Within r2SCAN, the (20-1) face of X2-yttrium orthosilicate (space group C2/c, No. 15) is found to have an ionization energy of 6.56 eV.
Within r2SCAN, the (10-11) face of Sr$_2$Pb(AsO$_4$)$_2$ (space group R-3m, No. 166) is found to have an ionization energy of 5.24 eV.
Within r2SCAN, the (111) face of mercury tungstate (space group C2/c, No. 15) is found to have an ionization energy of 7.71 eV.
Within r2SCAN, the (100) face of AgBiCl$_4$ (space group P2/c, No. 13) is found to have an ionization energy of 7.20 eV.
Within r2SCAN, the (001) surface of Ba2InO3Br (space group P4/nmm) is found to have an ionization energy of 6.39 eV.
Within r2SCAN+rVV10, the (001) face of monoclinic rubidium molybdate is found to have an ionization energy of 6.64 eV.
Within r2SCAN+rVV10, the (110) face of AgMgGaTe$_3$ (space group I-42d, No. 122) is found to have an ionization energy of 5.62 eV.
Within r2SCAN, the (100) face of AgIrS$_2$ (space group P2$_1$/m, No. 11) is found to have an ionization energy of 5.30 eV.
The (100) face of α-aluminum oxyhydroxide was studied in r2SCAN, where its ionization energy equals 6.89 eV.
Within r2SCAN, the (010) face of BaZn$_2$O$_3$ (space group Cmc2$_1$, No. 36) is found to have an ionization energy of 4.74 eV.
The (10-10) face of La$_3$AgSiS$_7$ (space group P6$_3$, No. 173) was studied in r2SCAN, where its ionization energy equals 5.61 eV.
Within r2SCAN, the (11-2) surface of LiPr2(CN2)2F3 (space group C2/c) (remark: 4f levels left out) is found to have an ionization energy of 5.70 eV.
The (110) surface of CaSiO3 (space group C2/c) was studied in r2SCAN, where its ionization energy equals 6.39 eV.
Within r2SCAN, the (201) face of Sr$_2$HfS$_4$ (space group Pbam, No. 55) is found to have an ionization energy of 4.84 eV.
The (11-20) face of SrGaSiH (space group P3m1, No. 156) was studied in r2SCAN, where its ionization energy equals 3.91 eV.
The (010) face of silicon monotelluride (space group Cmc2$_1$, No. 36) was studied in r2SCAN+D4, where its ionization energy equals 4.67 eV.
The (0001) face of ilmenite-type manganese metagermanate was studied in r2SCAN+rVV10, where its ionization energy equals 4.07 eV.
Within r2SCAN, the (20-1) face of ZnSnO$_2$ (space group C2/m, No. 12) is found to have an ionization energy of 5.46 eV.
The (10-11) face of BaAgBi (space group P6$_3$/mmc, No. 194) was studied in r2SCAN, where its ionization energy equals 2.71 eV.
The (112) face of Ca$_2$SeS (space group P-4m2, No. 115) was studied in r2SCAN+rVV10, where its ionization energy equals 5.25 eV.
Within r2SCAN+rVV10, the (010) face of Ba$_2$YGaTe$_5$ (space group Cmc2$_1$, No. 36) is found to have an ionization energy of 4.99 eV.
Within r2SCAN, the (010) surface of InAl2As3 (space group Cc) is found to have an ionization energy of 5.43 eV.
Within r2SCAN+U, the (001) face of BaMn(PO$_4$)F$_2$ (space group P2$_1$/c, No. 14) is found to have an ionization energy of 6.76 eV.
Within r2SCAN, the (011) surface of Sm2Ta3O8S2 (space group Pnnm) (remark: 4f levels left out) is found to have an ionization energy of 5.05 eV.
Within r2SCAN+rVV10, the (102) face of AgZn$_2$AlSe$_4$ (space group I-42m, No. 121) is found to have an ionization energy of 5.90 eV.
Within r2SCAN, the (11-20) face of Ba$_7$Sn(BO$_3$)$_6$ (space group R-3, No. 148) is found to have an ionization energy of 3.69 eV.
The (110) face of SrReN$_3$ (space group C2/c, No. 15) was studied in r2SCAN, where its ionization energy equals 4.97 eV.
The (100) face of Bi$_2$Se$_2$S (space group Pnma, No. 62) was studied in r2SCAN+rVV10, where its ionization energy equals 5.57 eV.
Within r2SCAN, the (001) surface of SbAsSe3 (space group Pnma) is found to have an ionization energy of 5.35 eV.
The (02-3) face of Nd$_8$YCr$_7$O$_{24}$ (space group P-1, No. 2) was studied in r2SCAN (remark: 4f levels left out), where its ionization energy equals 4.62 eV.
Within r2SCAN+rVV10, the (001) face of Cs$_2$PbTe$_3$ (space group Pnma, No. 62) is found to have an ionization energy of 3.24 eV.
The (001) face of BiScSe$_3$ (space group Pnma, No. 62) was studied in r2SCAN, where its ionization energy equals 5.70 eV.